Simulation summary

Crystal; System; Functional; Remark; Result
elementary step CHCNH2* → CHCNH* + H* at the Co/Si-terminated (110) surface of CoSi2; -; optB88-vdW//rev-vdW-DF2; not checked against measurements; reaction energy with each species adsorbed separately 0.46 eV
fragmentation Ta(CH3)3(NH2)Cl2(a) → Ta(CH3)3Cl2(a) + NH2(a) on (10-11)-oriented ε-TaN with nitrogen termination; -; r²SCAN+rVV10//rev-vdW-DF2; "this method puts whole depositions too far uphill; a bond is so stretched that an adsorbate may be little more than its pieces; a pose with a barely broken bond is lower"; reaction energy with each species adsorbed separately -1.84 eV
reaction Pt(CH3)(Cp)* → Pt(CH3)* + (Cp)* on Pt(111); -; rev-vdW-DF2; "this method puts whole depositions too far uphill; an adsorbate's ring lies on the surface, and has nearly left its metal"; reaction energy with each species adsorbed separately -0.18 eV
fluorinated bixbyite In2O3(111) (F: 10.1 nm⁻²); etch step *InF3 + HF(g) → *InF3-F + H (on 1 O) (HF splitting its H-F bond), at a site with one In that starts bonded to O at 2.09, O at 2.17, O at 2.29, F at 2.11, F at 2.16 and F at 2.24 Å, 1.78 nm² cell; rev-vdW-DF2//r²SCAN+rVV10; "not checked against measurements; a surface atom is also pulled from its site; the surface has many forms, and lower ones may exist"; E_rxn (product minus isolated reactants) -0.14 eV
surface reaction HCOOH_ads → CHOH_ads + O_ads on Ir(111) with 7.8 × 10¹⁴ cm⁻² of preadsorbed CO; 1.03 nm² cell; RPBE//rev-vdW-DF2; "not checked against measurements; the layer rearranges into a higher form than its reference, and a lower one may exist"; reaction energy with each species adsorbed separately 0.89 eV
splitting of CHCHCCHCHCHCCO* into co-products CHCHCCHCHCHC* and CO* on the (100) face of rhodium; -; RPBE//rev-vdW-DF2; not checked against measurements; reaction energy with each species adsorbed separately -0.72 eV
the reaction HCOOH* → HCO* + OH* on Ru(0001) precovered with 2.9 CH2CHCH2 per nm²; 1.02 nm² cell; optB88-vdW//rev-vdW-DF2; "not checked against measurements; an adsorbed state may be short-lived"; reaction energy with each species adsorbed separately -0.43 eV
bond cleavage in Mo(C6H6)2* yielding Mo(C6H6)* and C6H6* on a hexagonal MoSi2(10-11) surface terminated by Si atoms; -; r²SCAN+rVV10//rev-vdW-DF2; this method puts whole depositions too far uphill; reaction energy with each species adsorbed separately -2.22 eV
loss of one H atom from adsorbed CH3CH(CH3)NCH2 to the surface, forming CH3CH(CH3)NCH* and H*, on Al-terminated NiAl(100); -; RPBE//rev-vdW-DF2; not checked against measurements; reaction energy with each species adsorbed separately -0.26 eV
the reaction OH* → H* + O* on Al/Rh-terminated RhAl(110) precovered with 8.9 O per nm²; 1.01 nm² cell; rev-vdW-DF2; "not checked against measurements; the surface itself rearranges; the layer rearranges into a higher form than its reference, and a lower one may exist; may include a further rebuilding of the surface"; reaction energy with each species adsorbed separately 0.53 eV
H/Ge(110) surface, H-covered everywhere but the reaction site; "reaction Si2H5* + H* → SiH2* + SiH4(g) (elimination from an adsorbed fragment; the group's SiH3 leaves with the other site's H) at two bonded surface atoms (Ge-Si2H5 and Ge-H), 1.36 nm² cell"; RPBE//r²SCAN+rVV10; "not checked against measurements; other bonds change too"; "net reaction energy to the desorbed, separated products 0.99 eV; reaction energy to the adsorbed products, before desorption 1.09 eV; product desorption energy -0.10 eV"
AlClI2* → AlClI* + I*, Al/Cu-terminated θ-CuAl2(101); -; r²SCAN+rVV10//rev-vdW-DF2; this method puts whole depositions too far uphill; reaction energy with each species adsorbed separately -0.15 eV
carbon-doped oxide (SiCOH) with one CH3 for every three Si (amorphous Si30C10O55H30 model); reaction Si-CH3 + HBr → Si-Br + CH4 of one molecule with one Si-CH3 bond, at one 1.83 Å bond picked as typical, with the attacked Si bonded to 3 O and 1 C, and the leaving C to 3 H and 1 Si at angles of 110°, 110° and 112° to the bond; r²SCAN on r²SCAN+rVV10 geometries; "the same calculation in r2SCAN+rVV10 missed its lab check on reaction energies; the glass is a bond-switching model"; E(reacted glass) + E(gas-phase by-product) − E(pristine glass) − E(gas-phase reactant) -0.90 eV
AlClI3* → AlI3* + Cl* step on Al-terminated D0₂₃-ZrAl3(110); -; RPBE//rev-vdW-DF2; this method puts whole depositions too far uphill; reaction energy with each species adsorbed separately -0.93 eV
loss of one O atom from adsorbed MoOBr to the surface, forming MoBr* and O*, on Si-terminated Mo5Si3(110); -; r²SCAN+rVV10//rev-vdW-DF2; this method puts whole depositions too far uphill; reaction energy with each species adsorbed separately -0.21 eV
the reaction CH2C* → CHC* + H* on Al-terminated Al3Ti(110) precovered with 10.7 C per nm²; 1.4 nm² cell; rev-vdW-DF2; "not checked against measurements; the surface itself rearranges; the layer rearranges into a lower form than its reference; the layer rearranges into a higher form than its reference, and a lower one may exist; the layer has a lower arrangement that the search missed; may include a further rebuilding of the surface"; reaction energy with each species adsorbed separately -0.22 eV
amorphous SiBCN containing 8 atomic percent hydrogen (modeled as Si28B24N54C8H10); reaction B-N + HBr → B-Br + H-N of one molecule with one B-N bond, at one 1.44 Å bond picked as typical, with the attacked B bonded to 2 N and 1 C, and the leaving N to 1 H and 2 B at angles of 104° and 114° to the bond; rev-vdW-DF2 on r²SCAN+rVV10 geometries; "the same calculation in r2SCAN+rVV10 missed its lab check on reaction energies; the glass is a bond-switching model; this glass's gap and easiest reactions may be those of defects; the molecule splits at another bond first"; reaction energy ΔE referenced to the isolated molecule and the bare glass, negative if favorable -0.71 eV
amorphous HfSiO4; reaction Si-O + HBr → Si-Br + H-O of one molecule with one Si-O bond, at one 1.63 Å bond picked as typical, with the attacked Si bonded to 4 O, and the leaving O to 1 Si and 1 Hf at an angle of 137° to the bond; r²SCAN+rVV10; "this method missed its lab check on reaction energies; a learned potential made the glass; other bonds change too; the search is unsure in glasses with a metal; the molecule splits at another bond first"; reaction energy ΔE referenced to the isolated molecule and the bare glass, negative if favorable 0.82 eV
clean IrO2(110); "etch step *OH + *OH → *O + H2O(g) (H2O forming from OH and a neighbouring OH; once the site has reacted with 2 HBr), 1.20 nm² cell"; rev-vdW-DF2//r²SCAN+rVV10; "not checked against measurements; its electronic state is in doubt; other bonds change too; the initial surface may have a lower form"; reaction energy to separated products at the most favorable site found 2.34 eV
bond scission in SiClF3* yielding SiClF2* + F* on Si-terminated HfSi(210) (axes chosen so that b < c < a); -; r²SCAN+rVV10//rev-vdW-DF2; not checked against measurements; reaction energy with each species adsorbed separately -1.21 eV
β-Si3N4(10-10) with 4.5 NH2 and 4.5 NH per nm²; etch step (*N)3Si(NH2) + HF(g) + H2O(g) → (*N)2SiF(NH2) + *NH + H2O(g) (HF breaking the Si-N back bond, with H2O as the proton's relay), 1.32 nm² cell; r²SCAN+rVV10; not checked against measurements; "ΔE_rxn with reactants and products at infinite separation -0.60 eV; overall reaction energy at the best site identified (reactants and products both separated) -0.85 eV"
elementary step Si3H8* → SiH3SiHSiH3* + H* at the Si/Ti-terminated (0001) surface of Ti5Si3; -; r²SCAN+rVV10//rev-vdW-DF2; "not checked against measurements; run without spin, with rev-vdW-DF2's change with spin added; the program warned about an electronic state"; reaction energy with each species adsorbed separately -1.80 eV
LaAlO3 in the amorphous state; reaction Al-O + H2 → Al-H + H-O of one molecule with one Al-O bond, at one 1.76 Å bond picked for a low transition state, with the attacked Al bonded to 4 O, and the leaving O to 1 Al and 3 La at angles of 84°, 123° and 131° to the bond; rev-vdW-DF2 on r²SCAN+rVV10 geometries; "the same calculation in r2SCAN+rVV10 missed its lab check on reaction energies; a learned potential made the glass; other bonds change too; the search is unsure in glasses with a metal; the attacked bond doesn't fully break"; reaction energy ΔE referenced to the isolated molecule and the bare glass, negative if favorable 0.47 eV
hydroxylated α-quartz SiO2(0001) surface with a geminal silanol density of 9.7 OH/nm²; etch step (*O)2Si(OH)2 + HF(g) + NH3(g) → (*O)2SiF(OH) + H2O(g) + NH3(g) (HF replacing OH, with NH3 as the proton's relay), 1.44 nm² cell; ωB97M-V//r²SCAN+rVV10; not checked against measurements; "ΔE (separated reactants → separated products) -0.09 eV; reaction energy from the separated reactants to the adsorbed products, before desorption -0.81 eV; total desorption energy of both gaseous products 0.71 eV"